Calculated properties

Task: estimate the r2SCAN+rVV10 result for a freestanding (0001)-oriented film of wurtzite AlN (P63mc, 7 cation layers thick) (2×2 cell, with 3 × (OH⁻ added on the positive face and H⁺ added on the negative face), doped with 1 La for Al per 33 Å² cell, dopants in the outermost cation layer at the polarization's positive face) (remark: not checked against measurements; includes a lasting rearrangement of the host).
Answer: mean bond-vector displacement upon doping in cation plane 7, counted from the positive polarization face 0.00 angstrom

Task: estimate the r2SCAN+rVV10 result for a freestanding (0001)-oriented film of wurtzite AlN (P63mc, 7 cation layers thick) (2×2 cell, with 3 × (OH⁻ added on the positive face and H⁺ added on the negative face), doped with 1 Y for Al per 33 Å² cell, dopants in the middle layers) (remark: not checked against measurements).
Answer: mean bond-vector displacement upon doping in cation plane 7, counted from the positive polarization face 0.01 angstrom